{"formula": "CdS", "case": "thin (11-20)-oriented layer, thickness ~8 Å, Te replacing the outermost S atoms", "xc": "HSE03", "theoretical bandgap [eV]": 2.48}
{"formula": "tetragonal Cs2TiBrCl5", "sg": "I4mm", "xc": "DFT (LDA)", "harmonic mean of the directional hole effective masses [m_0]": 0.993}
{"formula": "SnSi2", "sg": "Imm2", "case": "(010) surface, 18.4 Å film, hydrogen-capped", "xc": "DFT (r2SCAN)", "IP [eV]": 4.55}
{"formula": "Ag3In2BiO6", "sg": "C2/m", "xc": "MACE-MPA-0 (machine-learned potential)", "formation energy [eV/atom]": -1.09}
{"formula": "NaTl-type LiZn", "case": "(111) slab, 7.1 Å thick film", "xc": "DFT (LDA)", "remark": "doubtful: it includes the strain energy of another functional's geometry", "surface energy [J/m²]": 0.85}
{"formula": "2H-CuGaO2", "sg": "P63/mmc", "case": "(10-10) slab, 5.1 Å thick film", "xc": "DFT (LDA)", "surface energy [J/m²]": 0.92}
{"formula": "cubic Cs7KF8", "sg": "Fm-3m", "xc": "DFT (r2SCAN)", "formation energy [eV/atom]": -2.87}
{"formula": "monoclinic Hf3CN2", "sg": "P2/m", "case": "oxygen substituting for nitrogen (site 1 of 3), 1 out of 8", "xc": "DFT-PBEsol", "unit-cell parameter a [angstrom]": 5.562, "unit-cell parameter b [angstrom]": 3.207, "c-axis length [angstrom]": 7.831, "average of the 6 shortest interatomic distances from the doping site [angstrom]": 2.326, "volume change per atom [%]": 0.137}